First-principles data

formula, space group, system, theory, electron effective mass [m0]
LaTaO4, P4/mmm, same cell size and shape as LuTaO4, LDA (VWN), 0.70